When the reaction [Au(H₂O)₄]³⁺ + C₆H₅N₃ ⇌ [Au(C₆H₅N₃)(H₂O)₃]³⁺ + H₂O in aqueous solution (ligand, in any protonation state: benzotriazole) is calculated with r²SCAN-D4/SMD//B3LYP-D4 with 12 explicit outer waters (remark: the same calculation in ωB97M-V/SMD missed its lab check; the method's mean absolute error on like measurements is 1.9 log units), the log10 of the binding constant at 25 °C is 6.4. When the impurity-diffusion jump of one platinum atom into a neighboring aluminum vacancy in Al [No. 225] (d = 2.83 Å, Δ(x, y, z) = (0, 0.5, 0.5) in fractional coordinates) is calculated with r²SCAN + a wind-force scattering model (remark: this method missed its lab check), the electron-wind coefficient K, the wind's effective charge times the resistivity (negative if pushed along the electron flow) (current along the jump) is -373 μΩ cm.